Relaxed structures from a DFT study of In on C's site at the intrinsic stacking fault on (111) in C (Fd-3m)

They can include metastable forms and reference structures, such as a clean host or a free molecule. Learned potentials proposed many of the starting structures, and made any amorphous part.

A guest at one site (C263In, net moment 1 μB), relaxed in r2SCAN:
264
Lattice="7.5515 -4.3599 0 0 8.7197 0 0 0 22.6649" pbc="T T T"
C 3.776 -2.18 1.509
C 6.294 -2.18 1.509
C 0.001 0 1.509
C 2.518 0 1.509
C 5.035 0 1.509
C 1.26 2.179 1.509
C 3.777 2.18 1.509
C 6.294 2.18 1.509
C 0.001 4.359 1.509
C 2.518 4.359 1.509
C 5.036 4.36 1.509
C 1.26 6.539 1.509
C 5.035 -2.907 2.021
C 1.26 -0.727 2.021
C 3.776 -0.727 2.02
C 6.293 -0.726 2.021
C 0.001 1.453 2.021
C 2.518 1.453 2.021
C 5.036 1.453 2.021
C 1.26 3.632 2.02
C 3.777 3.633 2.021
C 6.295 3.633 2.02
C 0.001 5.812 2.021
C 2.518 5.812 2.021
C 5.034 -2.906 3.557
C 1.26 -0.728 3.557
C 3.776 -0.726 3.554
C 6.293 -0.726 3.557
C 0.001 1.453 3.557
C 2.519 1.453 3.557
C 5.037 1.454 3.557
C 1.26 3.632 3.554
C 3.778 3.634 3.557
C 6.295 3.633 3.554
C 0.001 5.812 3.557
C 2.518 5.812 3.557
C 6.293 -3.633 4.067
C 2.519 -1.455 4.067
C 5.032 -1.452 4.066
C 1.26 0.726 4.069
C 3.778 0.727 4.067
C 6.294 0.726 4.07
C 0 2.907 4.067
C 2.519 2.907 4.067
C 5.039 2.908 4.066
C 1.26 5.082 4.066
C 3.777 5.086 4.07
C 0.001 7.265 4.067
C 6.291 -3.632 5.602
C 5.031 -1.451 5.601
C 7.55 -1.452 5.602
C 1.26 0.726 5.605
C 3.78 0.728 5.602
C 6.294 0.726 5.609
C 2.521 2.908 5.602
C 5.04 2.909 5.601
C 1.26 5.081 5.601
C 3.777 5.086 5.609
C 0.001 7.263 5.602
C 2.519 7.263 5.602
C 3.775 -2.18 6.12
C 6.283 -2.174 6.107
C 2.522 -0.003 6.112
C 5.034 0.001 6.12
C 1.26 2.184 6.112
C 3.787 2.186 6.107
C 6.296 2.18 6.12
C 0.001 4.358 6.12
C 2.519 4.358 6.12
C 5.036 4.361 6.12
C 7.549 4.357 6.112
C 1.26 6.527 6.107
C 6.278 -2.171 7.634
C 2.525 -0.004 7.643
C 1.26 2.188 7.643
C 3.793 2.189 7.634
C 7.545 4.355 7.643
C 1.26 6.521 7.634
C 5.035 0.002 7.664
C 6.296 2.179 7.664
C 0 4.358 7.664
C 2.52 4.358 7.664
C 5.036 4.362 7.664
C 3.774 6.539 7.664
C 7.52 -2.888 8.126
C 2.551 1.472 8.126
C 1.26 7.955 8.126
C 5.032 -2.903 8.173
C 3.776 -0.726 8.178
C 6.289 -0.726 8.173
C 5.039 1.457 8.173
C 1.26 3.632 8.178
C 3.782 3.634 8.173
C 6.295 3.633 8.178
C 0.002 5.808 8.173
C 2.517 5.808 8.173
C 7.534 -2.896 9.637
C 2.537 1.464 9.637
C 1.26 7.971 9.637
C 5.033 -2.903 9.721
C 3.775 -0.726 9.73
C 6.29 -0.726 9.721
C 5.038 1.457 9.721
C 1.26 3.63 9.73
C 3.781 3.633 9.721
C 6.296 3.634 9.73
C 0.003 5.809 9.721
C 2.516 5.809 9.721
C 1.26 0.726 9.89
C 6.291 -3.624 10.237
C 5.03 -1.45 10.247
C 7.543 -1.455 10.237
C 3.78 0.736 10.237
C 6.294 0.726 10.24
C 2.528 2.904 10.237
C 5.041 2.91 10.247
C 1.26 5.08 10.247
C 3.777 5.086 10.24
C 0.007 7.259 10.237
C 2.512 7.259 10.237
C 5.02 -1.445 11.82
C 7.5 -1.414 11.835
In 1.26 0.726 11.78
C 6.294 0.726 11.813
C 3.837 0.752 11.835
C 7.544 2.841 11.835
C 2.57 2.946 11.835
C 5.05 2.915 11.82
C 1.26 5.069 11.82
C 3.777 5.086 11.813
C 6.233 5.112 11.835
C 2.527 7.201 11.835
C 6.264 -0.686 12.342
C 7.532 1.406 12.342
C 5.086 1.458 12.342
C 3.807 3.674 12.342
C 2.539 5.766 12.342
C 4.985 5.818 12.342
C 3.775 -0.726 12.355
C 1.26 3.631 12.355
C 6.296 3.634 12.355
C 7.258 -2.737 12.486
C 2.813 1.623 12.486
C 1.26 7.653 12.486
C 3.774 -0.725 13.924
C 6.283 -0.713 13.92
C 7.546 1.437 13.92
C 5.053 1.455 13.92
C 1.26 3.63 13.924
C 3.787 3.647 13.92
C 6.297 3.634 13.924
C 2.525 5.797 13.92
C 5.018 5.815 13.92
C 7.493 -2.872 13.955
C 2.578 1.488 13.955
C 1.26 7.924 13.955
C 5.031 -1.451 14.437
C 1.26 0.726 14.438
C 6.294 0.726 14.445
C 5.04 2.909 14.437
C 1.26 5.081 14.437
C 3.777 5.086 14.445
C 7.542 -1.435 14.462
C 3.798 0.727 14.462
C 2.529 2.925 14.462
C 7.542 2.888 14.462
C 6.273 5.087 14.462
C 2.529 7.248 14.462
C 5.035 -1.453 15.981
C 7.55 -1.444 15.989
C 1.26 0.726 15.973
C 3.787 0.724 15.989
C 6.294 0.726 15.985
C 2.521 2.916 15.989
C 5.036 2.906 15.981
C 7.545 2.899 15.989
C 1.26 5.086 15.981
C 3.777 5.086 15.985
C 6.284 5.083 15.989
C 2.526 7.259 15.989
C 3.78 -2.182 16.5
C 6.292 -2.179 16.496
C 2.521 -0.002 16.492
C 5.039 -0.002 16.5
C 1.26 2.183 16.492
C 3.779 2.181 16.496
C 6.291 2.177 16.5
C 0.001 4.364 16.5
C 2.518 4.364 16.5
C 5.032 4.358 16.5
C 7.549 4.358 16.492
C 1.26 6.537 16.496
C 3.779 -2.181 18.034
C 6.293 -2.18 18.032
C 0.001 0 18.029
C 2.518 0 18.029
C 5.037 -0.002 18.034
C 1.26 2.18 18.029
C 3.778 2.18 18.032
C 6.292 2.179 18.034
C 0.001 4.362 18.034
C 2.518 4.362 18.034
C 5.034 4.358 18.034
C 1.26 6.539 18.032
C 5.036 -2.907 18.545
C 1.26 -0.727 18.541
C 3.778 -0.727 18.543
C 6.295 -0.727 18.545
C 0.001 1.453 18.541
C 2.518 1.453 18.541
C 5.035 1.452 18.545
C 1.26 3.634 18.543
C 3.776 3.633 18.545
C 6.293 3.633 18.543
C 0.001 5.813 18.545
C 2.519 5.813 18.545
C 5.036 -2.907 20.08
C 1.26 -0.727 20.078
C 3.777 -0.727 20.079
C 6.294 -0.727 20.08
C 0.001 1.453 20.078
C 2.518 1.453 20.078
C 5.035 1.453 20.08
C 1.26 3.633 20.079
C 3.776 3.633 20.08
C 6.294 3.633 20.079
C 0.001 5.813 20.08
C 2.518 5.813 20.08
C 6.294 -3.634 20.591
C 2.518 -1.453 20.591
C 5.036 -1.454 20.591
C 1.26 0.726 20.59
C 3.776 0.726 20.591
C 6.294 0.726 20.591
C 0.001 2.906 20.591
C 2.518 2.906 20.591
C 5.035 2.906 20.591
C 1.26 5.086 20.591
C 3.777 5.086 20.591
C 0.001 7.266 20.591
C 6.294 -3.633 22.127
C 2.518 -1.453 22.127
C 5.035 -1.453 22.127
C 1.26 0.726 22.126
C 3.777 0.726 22.127
C 6.294 0.726 22.127
C 0.001 2.906 22.127
C 2.518 2.906 22.127
C 5.035 2.906 22.127
C 1.26 5.086 22.127
C 3.777 5.086 22.127
C 0.001 7.266 22.127
C 3.777 -2.18 22.638
C 6.294 -2.18 22.638
C 0.001 0 22.638
C 2.518 0 22.638
C 5.035 0 22.638
C 1.26 2.179 22.638
C 3.777 2.18 22.638
C 6.294 2.18 22.638
C 0.001 4.359 22.638
C 2.518 4.359 22.638
C 5.036 4.36 22.638
C 1.26 6.539 22.638

A guest at one site (C263In, net moment 1 μB), relaxed in r2SCAN:
264
Lattice="7.5515 -4.3599 0 0 8.7197 0 0 0 22.6649" pbc="T T T"
C 3.776 -2.18 1.505
C 6.294 -2.18 1.507
C 0.001 0 1.505
C 2.517 0 1.505
C 5.035 0 1.505
C 1.259 2.179 1.505
C 3.776 2.18 1.507
C 6.294 2.18 1.505
C 0.001 4.36 1.505
C 2.518 4.36 1.505
C 5.035 4.36 1.505
C 1.259 6.54 1.507
C 5.035 -2.907 2.017
C 1.259 -0.726 2.018
C 3.775 -0.726 2.015
C 6.293 -0.726 2.017
C 0.001 1.453 2.018
C 2.517 1.453 2.018
C 5.035 1.453 2.017
C 1.259 3.632 2.015
C 3.777 3.634 2.017
C 6.295 3.634 2.015
C 0.001 5.813 2.017
C 2.518 5.813 2.017
C 3.774 -0.726 3.549
C 1.259 3.631 3.549
C 6.296 3.634 3.549
C 5.034 -2.906 3.552
C 1.259 -0.726 3.555
C 6.292 -0.726 3.552
C 0.001 1.453 3.555
C 2.518 1.453 3.555
C 5.036 1.454 3.552
C 3.778 3.634 3.552
C 0.001 5.812 3.552
C 2.518 5.812 3.552
C 6.293 -3.633 4.064
C 2.518 -1.453 4.064
C 5.03 -1.45 4.06
C 1.259 0.727 4.069
C 3.776 0.727 4.064
C 6.294 0.727 4.065
C 0.001 2.907 4.064
C 2.518 2.907 4.064
C 5.04 2.91 4.06
C 1.259 5.08 4.06
C 3.776 5.087 4.065
C 0.001 7.266 4.064
C 6.291 -3.631 5.599
C 7.549 -1.452 5.599
C 5.026 -1.448 5.591
C 1.259 0.727 5.61
C 3.779 0.729 5.599
C 6.294 0.727 5.603
C 2.521 2.908 5.599
C 5.044 2.912 5.591
C 1.259 5.076 5.591
C 3.776 5.087 5.603
C 0.001 7.263 5.599
C 2.517 7.263 5.599
C 6.276 -2.17 6.094
C 2.52 -0.001 6.119
C 5.033 0.003 6.114
C 1.259 2.182 6.119
C 3.794 2.19 6.094
C 6.297 2.181 6.114
C -0.001 4.356 6.114
C 2.519 4.356 6.114
C 5.037 4.363 6.114
C 7.55 4.359 6.119
C 1.259 6.519 6.094
C 3.773 6.54 6.114
C 6.262 -2.162 7.611
C 3.808 2.198 7.611
C 1.259 6.504 7.611
C 2.528 -0.006 7.658
C 5.034 0.006 7.656
C 7.548 -0.004 7.656
C 1.259 2.191 7.658
C 6.299 2.178 7.656
C 2.522 4.356 7.656
C 5.036 4.366 7.656
C 7.542 4.354 7.658
C 3.771 6.538 7.656
C 7.498 -2.875 8.134
C 2.572 1.485 8.134
C 1.259 7.93 8.134
C 3.778 -0.728 8.176
C 6.282 -0.717 8.168
C 7.55 1.439 8.168
C 5.049 1.459 8.168
C 1.259 3.635 8.176
C 3.788 3.642 8.168
C 6.292 3.632 8.176
C 2.52 5.799 8.168
C 5.021 5.818 8.168
C 7.265 -2.741 9.597
C 2.805 1.619 9.597
C 1.259 7.661 9.597
C 3.775 -0.726 9.721
C 6.262 -0.69 9.727
C 7.536 1.407 9.727
C 5.083 1.462 9.727
C 1.259 3.631 9.721
C 6.295 3.634 9.721
C 3.808 3.67 9.727
C 2.534 5.767 9.727
C 4.987 5.822 9.727
C 5.02 -1.445 10.25
C 7.499 -1.414 10.236
C 6.294 0.727 10.247
C 3.837 0.753 10.236
C 7.544 2.841 10.236
C 2.571 2.946 10.236
C 5.05 2.915 10.25
C 1.259 5.069 10.25
C 3.776 5.086 10.247
C 6.233 5.112 10.236
C 2.526 7.201 10.236
In 1.259 0.727 10.276
C 6.291 -3.625 11.834
C 5.031 -1.451 11.824
C 7.544 -1.455 11.834
C 3.779 0.735 11.834
C 6.294 0.727 11.824
C 2.526 2.905 11.834
C 5.039 2.909 11.824
C 1.259 5.082 11.824
C 3.776 5.086 11.824
C 0.007 7.26 11.834
C 2.512 7.26 11.834
C 1.259 0.727 12.157
C 3.775 -0.726 12.345
C 1.259 3.632 12.345
C 6.295 3.634 12.345
C 5.032 -2.905 12.351
C 7.538 -2.898 12.436
C 6.291 -0.725 12.351
C 2.532 1.461 12.436
C 5.038 1.455 12.351
C 3.779 3.635 12.351
C 0 5.81 12.351
C 2.518 5.81 12.351
C 1.259 7.977 12.436
C 5.03 -2.904 13.921
C 3.772 -0.724 13.921
C 6.289 -0.723 13.921
C 5.04 1.456 13.921
C 1.259 3.629 13.921
C 3.781 3.637 13.921
C 6.297 3.635 13.921
C 0 5.807 13.921
C 2.518 5.807 13.921
C 7.523 -2.89 13.975
C 2.547 1.47 13.975
C 1.259 7.96 13.975
C 5.031 -1.451 14.437
C 6.294 0.727 14.438
C 5.039 2.909 14.437
C 1.259 5.082 14.437
C 3.776 5.086 14.438
C 7.545 -1.445 14.457
C 1.259 0.727 14.477
C 3.787 0.729 14.457
C 2.525 2.915 14.457
C 7.548 2.896 14.457
C 6.283 5.088 14.457
C 2.522 7.256 14.457
C 5.034 -1.453 15.979
C 7.551 -1.446 15.988
C 1.259 0.727 15.995
C 3.784 0.724 15.988
C 6.294 0.727 15.979
C 2.519 2.914 15.988
C 5.036 2.907 15.979
C 7.546 2.901 15.988
C 1.259 5.086 15.979
C 3.776 5.086 15.979
C 6.286 5.084 15.988
C 2.524 7.261 15.988
C 3.779 -2.182 16.496
C 6.292 -2.179 16.494
C 2.521 -0.002 16.499
C 5.038 -0.001 16.496
C 1.259 2.184 16.499
C 3.778 2.181 16.494
C 6.291 2.178 16.496
C 0 4.363 16.496
C 2.518 4.363 16.496
C 5.032 4.359 16.496
C 7.549 4.358 16.499
C 1.259 6.537 16.494
C 3.778 -2.181 18.031
C 6.293 -2.179 18.03
C 2.52 -0.001 18.032
C 5.037 -0.001 18.031
C 1.259 2.182 18.032
C 3.777 2.18 18.03
C 6.292 2.179 18.031
C 0.001 4.362 18.031
C 2.518 4.362 18.031
C 5.033 4.359 18.031
C 7.55 4.359 18.032
C 1.259 6.539 18.03
C 5.035 -2.907 18.543
C 1.259 -0.727 18.542
C 3.778 -0.727 18.543
C 6.294 -0.726 18.543
C 0 1.454 18.542
C 2.518 1.454 18.542
C 5.035 1.453 18.543
C 1.259 3.635 18.543
C 3.776 3.633 18.543
C 6.292 3.632 18.543
C 0 5.814 18.543
C 2.518 5.814 18.543
C 5.035 -2.907 20.078
C 1.259 -0.727 20.077
C 3.777 -0.727 20.078
C 6.294 -0.727 20.078
C 0 1.453 20.077
C 2.518 1.453 20.077
C 5.035 1.453 20.078
C 1.259 3.634 20.078
C 3.776 3.633 20.078
C 6.293 3.633 20.078
C 0 5.814 20.078
C 2.518 5.814 20.078
C 6.294 -3.633 20.589
C 2.518 -1.453 20.589
C 5.035 -1.454 20.589
C 1.259 0.727 20.588
C 3.776 0.727 20.589
C 6.294 0.727 20.589
C 0.001 2.907 20.589
C 2.518 2.907 20.589
C 5.035 2.906 20.589
C 1.259 5.087 20.589
C 3.776 5.087 20.589
C 0.001 7.266 20.589
C 6.294 -3.633 22.124
C 2.518 -1.453 22.124
C 5.035 -1.453 22.124
C 1.259 0.727 22.123
C 3.776 0.727 22.124
C 6.294 0.727 22.124
C 0.001 2.906 22.124
C 2.518 2.906 22.124
C 5.035 2.906 22.124
C 1.259 5.087 22.124
C 3.776 5.087 22.124
C 0.001 7.267 22.124
C 3.776 -2.18 22.635
C 6.294 -2.18 22.636
C 0.001 0 22.635
C 2.517 0 22.635
C 5.035 0 22.635
C 1.259 2.179 22.635
C 3.776 2.18 22.636
C 6.294 2.18 22.635
C 0.001 4.36 22.635
C 2.518 4.36 22.635
C 5.035 4.36 22.635
C 1.259 6.54 22.636

A guest at one site (C263In, net moment 1 μB), relaxed in r2SCAN:
264
Lattice="7.5515 -4.3599 0 0 8.7197 0 0 0 22.6649" pbc="T T T"
C 6.292 -2.179 1.501
C 0.001 0 1.499
C 2.518 -0.001 1.502
C 5.034 0 1.499
C 1.259 2.18 1.502
C 3.777 2.18 1.502
C 6.294 2.18 1.501
C -0.001 4.36 1.501
C 2.518 4.359 1.499
C 5.036 4.36 1.501
C 1.259 6.538 1.501
C 3.776 6.538 1.501
C 5.035 -2.907 2.014
C 7.55 -2.906 2.011
C 3.777 -0.728 2.011
C 6.29 -0.725 2.01
C 2.518 1.453 2.014
C 5.036 1.453 2.011
C 1.258 3.634 2.011
C 3.777 3.634 2.011
C 6.296 3.635 2.01
C 0 5.813 2.014
C 2.518 5.81 2.01
C 1.258 7.992 2.011
C 7.549 -2.905 3.546
C 3.777 -0.73 3.546
C 6.289 -0.724 3.544
C 5.038 1.454 3.546
C 1.256 3.635 3.546
C 3.779 3.635 3.546
C 6.298 3.636 3.544
C 2.518 5.808 3.544
C 1.258 7.99 3.546
C 5.035 -2.907 3.552
C 2.518 1.453 3.55
C 0 5.813 3.552
C 6.293 -3.632 4.063
C 5.034 -1.454 4.063
C 7.542 -1.447 4.05
C 1.255 0.724 4.057
C 3.78 0.724 4.057
C 6.293 0.727 4.063
C 2.518 2.911 4.057
C 5.045 2.912 4.05
C 1.258 5.086 4.063
C 3.777 5.086 4.063
C 0.001 7.266 4.063
C 2.518 7.255 4.05
C 6.292 -3.632 5.606
C 5.034 -1.455 5.606
C 7.537 -1.445 5.578
C 1.251 0.722 5.588
C 3.784 0.722 5.588
C 6.294 0.728 5.606
C 2.518 2.916 5.588
C 5.05 2.915 5.578
C 1.258 5.087 5.606
C 3.778 5.087 5.606
C 2.518 7.249 5.578
C 0.001 7.265 5.606
C 6.291 -2.179 6.117
C 2.518 -0.038 6.071
C 5.038 -0.002 6.119
C 7.55 0.001 6.117
C 1.226 2.199 6.071
C 3.809 2.199 6.071
C 6.295 2.181 6.117
C 2.518 4.364 6.119
C 5.037 4.361 6.117
C 7.549 4.358 6.119
C 1.259 6.537 6.117
C 3.776 6.537 6.117
C 2.518 -0.019 7.583
C 1.243 2.189 7.583
C 3.793 2.189 7.583
C 3.777 -2.178 7.667
C 6.295 -2.182 7.667
C 5.041 -0.004 7.668
C 6.292 2.178 7.667
C 0.003 4.36 7.667
C 2.518 4.367 7.668
C 5.032 4.36 7.667
C 7.546 4.356 7.668
C 1.258 6.542 7.667
C 2.518 1.453 7.829
C 5.035 -2.907 8.182
C 7.549 -2.915 8.178
C 3.785 -0.726 8.179
C 6.302 -0.732 8.188
C 5.038 1.445 8.179
C 1.264 3.64 8.178
C 3.771 3.64 8.179
C 6.285 3.628 8.188
C 0 5.813 8.182
C 2.518 5.823 8.188
C 1.25 7.994 8.179
C 5.035 -2.907 9.732
C 6.307 -0.735 9.739
In 2.517 1.453 9.718
C 6.279 3.625 9.739
C 0 5.813 9.732
C 2.518 5.83 9.739
C 7.492 -2.927 9.755
C 3.823 -0.768 9.755
C 5.094 1.433 9.755
C 1.247 3.695 9.755
C 3.788 3.695 9.755
C 1.212 7.952 9.755
C 2.518 -1.452 10.273
C 5.063 -1.494 10.257
C 6.343 0.722 10.257
C 0.001 2.906 10.273
C 5.034 2.906 10.273
C 7.523 2.866 10.257
C 1.238 5.132 10.257
C 3.797 5.132 10.257
C 6.244 5.082 10.257
C 0.962 0.555 10.407
C 4.073 0.555 10.407
C 2.518 3.25 10.407
C 2.517 -1.45 11.841
C 5.045 -1.468 11.836
C 6.311 0.725 11.836
C 0.003 2.905 11.841
C 5.032 2.905 11.841
C 7.542 2.892 11.836
C 1.252 5.102 11.836
C 3.783 5.102 11.836
C 6.276 5.085 11.836
C 1.197 0.691 11.873
C 3.838 0.691 11.873
C 2.517 2.978 11.873
C 5.035 -2.907 12.363
C 7.53 -2.907 12.384
C 3.787 -0.746 12.384
C 6.297 -0.729 12.357
C 2.517 1.453 12.363
C 5.057 1.453 12.384
C 6.289 3.631 12.357
C 1.248 3.652 12.384
C 3.787 3.652 12.384
C 0 5.813 12.363
C 2.517 5.818 12.357
C 1.248 7.974 12.384
C 5.035 -2.907 13.926
C 7.543 -2.903 13.933
C 3.778 -0.736 13.933
C 6.292 -0.726 13.923
C 2.517 1.453 13.919
C 5.044 1.457 13.933
C 1.251 3.639 13.933
C 3.784 3.639 13.933
C 6.294 3.634 13.923
C 0 5.813 13.926
C 2.517 5.812 13.923
C 1.257 7.983 13.933
C 5.036 -1.456 14.445
C 7.548 -1.451 14.447
C 1.256 0.725 14.441
C 3.779 0.725 14.441
C 6.296 0.726 14.445
C 2.517 2.909 14.441
C 5.039 2.909 14.447
C 7.55 2.904 14.445
C 1.258 5.089 14.445
C 3.777 5.089 14.445
C 6.29 5.086 14.445
C 2.517 7.262 14.447
C 5.036 -1.454 15.979
C 7.55 -1.452 15.979
C 1.259 0.727 15.975
C 3.776 0.727 15.975
C 6.295 0.726 15.979
C 2.517 2.907 15.975
C 5.036 2.907 15.979
C 7.55 2.906 15.979
C 1.259 5.088 15.979
C 3.776 5.088 15.979
C 6.292 5.086 15.979
C 2.517 7.265 15.979
C 3.776 -2.18 16.491
C 6.293 -2.18 16.491
C 0 0 16.489
C 2.517 0 16.488
C 5.035 0 16.489
C 1.259 2.18 16.488
C 3.776 2.18 16.488
C 6.293 2.179 16.491
C 0.001 4.36 16.491
C 2.517 4.36 16.489
C 5.034 4.36 16.491
C 1.258 6.54 16.491
C 3.776 -2.18 18.026
C 6.293 -2.18 18.026
C 0 0 18.025
C 2.518 0 18.024
C 5.035 0 18.025
C 1.259 2.18 18.024
C 3.776 2.18 18.024
C 6.293 2.18 18.026
C 0.001 4.36 18.026
C 2.518 4.36 18.025
C 5.034 4.36 18.026
C 1.259 6.54 18.026
C 5.035 -2.907 18.537
C 1.259 -0.726 18.536
C 3.776 -0.726 18.536
C 6.293 -0.727 18.536
C 0.001 1.453 18.536
C 2.518 1.453 18.535
C 5.034 1.453 18.536
C 1.259 3.633 18.536
C 3.776 3.633 18.536
C 6.293 3.633 18.536
C 0 5.813 18.537
C 2.518 5.813 18.536
C 5.035 -2.907 20.072
C 1.259 -0.727 20.072
C 3.776 -0.727 20.072
C 6.293 -0.727 20.072
C 0.001 1.453 20.072
C 2.518 1.453 20.071
C 5.034 1.453 20.072
C 1.259 3.633 20.072
C 3.776 3.633 20.072
C 6.293 3.633 20.072
C 0 5.813 20.072
C 2.518 5.813 20.072
C 6.293 -3.633 20.583
C 2.518 -1.453 20.583
C 5.035 -1.453 20.583
C 1.259 0.727 20.583
C 3.776 0.727 20.583
C 6.293 0.727 20.583
C 0 2.907 20.583
C 2.518 2.906 20.583
C 5.035 2.907 20.583
C 1.259 5.086 20.583
C 3.776 5.086 20.583
C 0.001 7.266 20.583
C 6.293 -3.633 22.118
C 2.518 -1.454 22.119
C 5.034 -1.453 22.118
C 1.259 0.727 22.118
C 3.776 0.727 22.118
C 6.293 0.727 22.118
C 0 2.907 22.119
C 2.518 2.906 22.118
C 5.035 2.907 22.119
C 1.259 5.086 22.118
C 3.776 5.086 22.118
C 0.001 7.266 22.118
C 3.776 -2.181 22.63
C 6.293 -2.18 22.63
C 0.001 0 22.629
C 2.518 0 22.63
C 5.034 0 22.629
C 1.259 2.18 22.63
C 3.776 2.18 22.63
C 6.294 2.18 22.63
C 0 4.36 22.63
C 2.518 4.359 22.629
C 5.035 4.36 22.63
C 1.259 6.539 22.63
